[RPBE on r²SCAN geometries] Al2Cu (I4/mcm, tetragonal), Ta_Cu defect (remark: not checked against measurements): heat of solution of tantalum (references: bulk Ta and bulk Cu) = 1.81 eV
[PBE0-D3(BJ)] gas-phase reaction GeH3Et → GeH2 + C2H6: absolute wavenumber of the transition state's imaginary normal mode = 1154 cm⁻¹, d(Ge-H) of the breaking bond in the transition state = 1.531 Å, d(Ge-C) of the breaking bond in the transition state = 2.333 Å, d(C-H) of the forming bond in the transition state = 1.672 Å
[scalar-relativistic r²SCAN] isolated neutral Mn–Fe diatomic system, lowest electronic state found, unrestricted calculation: number of unpaired electrons (n_α − n_β) at r = 0.7 Å = 3, number of unpaired electrons (n_α − n_β) at r = 0.8 Å = 3, number of unpaired electrons (n_α − n_β) at r = 0.9 Å = 3, number of unpaired electrons (n_α − n_β) at r = 1 Å = 3, number of unpaired electrons (n_α − n_β) at r = 1.1 Å = 3, number of unpaired electrons (n_α − n_β) at r = 1.2 Å = 3
[binary-encounter-Bethe (BEB) theory on Hartree-Fock orbitals with an ωB97M-V threshold] gaseous triaz, name: the neutral radical of the 1,3-diisopropyltriazenido ligand: total electron-impact ionization cross section at the peak = 20.4 Å²
[rev-vdW-DF2] dissociation of adsorbed BH2OC(CH3)(CHC(CH3)(O)) into acac* and BH2* on Ir(211), acac: acetylacetonate (remark: not checked against measurements; a bond is so stretched that an adsorbate may be little more than its pieces): ΔE of reaction with adsorbates at infinite separation = -0.13 eV
[PW6B95-D3(BJ) on a saddle from the learned potential OrbMol-v2] gas-phase abstraction pathway from Al(CH3)2Cl + SiCl3 to Al(CH3)2 + SiCl4 (remark: not checked against measurements; DFT didn't confirm this saddle): TS electronic energy relative to isolated reactants (doublet surface) = -2.5 kJ/mol
[B2GP-PLYP-D3(BJ)//ωB97X-D3(BJ)] gas-phase DI channel e⁻ + WCl4(OH) → 2e⁻ + WCl3(OH)⁺ + Cl (remark: not checked against measurements): 0 K thermochemical threshold energy = 10.82 eV
[transition-state theory on r²SCAN+rVV10 (no better than guessing on published processes)] bare Cu(111) against SiOCH (modelled by methylated amorphous SiO2 with 2.8 Si-CH3 and 1.4 OH per nm²), initial uptake of bis(ethylcyclopentadienyl)ruthenium after the inhibitor pyridine (100 Pa; a full layer wherever it stays), precursor gas at 10 Pa (remark: this method missed its lab check on sticking probabilities; first steps on ideal surfaces, not a film's selectivity; one patch of a glass that a learned potential made; the limits are for a further step that takes 1 s or no time; the slab may have a lower form; this approach missed its lab check on selectivity; uptake on Cu(111) is rough; uptake on SiOCH may be too high): log10 uptake-rate ratio, Cu(111) over SiOCH, at 150 °C (lower bound) = -7.5, upper end of the range of log10(rate on Cu(111) / rate on SiOCH) for uptake at 150 °C = -3.5